Calculated properties

When Sr2IrIn2 (C2/m) is calculated with DFT-PBEsol, the calculated VBM–CBM gap is 0.0 eV. When Cr3Fe3GeAs2 (P-62m) is calculated with HISS (remark: doubtful: the run may have ended in a false, metastable or unconverged electronic or spin state), the density of states N(E) averaged over approximately EF ± 0.2 eV is 0.209 states/eV per atom, the spin polarization near the Fermi level is -31.09 % and the highest spin magnetic moment among all atomic sites is 3.482 μB. When TiNiSi-type MnNiGe(010) surface (3.6 Å thick layer) is calculated with N12, the magnetization M is 1.3 μB per atom. We ran SCAN+rVV10 on the (100) surface of Pb3Sn2Se2Te3 (C2/m) (12.7 Å film) and found that its VBM depth below vacuum is 4.4 eV. We ran r2SCAN+rVV10 on Li substituting for Cu (7-fold site) in SrCu3Ge2 (P63/mmc) (1 in 18) and found that its density of states N(E) averaged over approximately EF ± 0.4 eV is 0.378 states/eV per atom. We ran DFT-PBEsol on UOS (P4/nmm) and found that its length of lattice vector a is 3.740 Å, its lattice parameter c is 6.619 Å, its ρ_calc is 10.26 g cm⁻³, its mean nearest-neighbour (NN) spacing is 2.486 Å and its shortest interatomic distance is 2.301 Å. In the lab, it shows a = 3.84, c = 6.68 Å (PbFCl type) and a density of 9.6 g/cm³ (X-ray). We ran DFT-HSE06 on a neutral vacant S site (Va_S) in NpS (Pm-3m) (32-site supercell) and found that its total magnetic moment per cell is 74.54 μB and its highest spin magnetic moment among all atomic sites is 3.939 μB. When a substitutional Sb impurity at the Se site (Sb_Se) (3-fold site) in rhombohedral Bi2Se3 (R-3m) (1 of 21 replaced) is calculated with DFT (LDA) (remark: doubtful: it includes the strain energy of another functional's geometry), the substitution energy is 1.2 eV.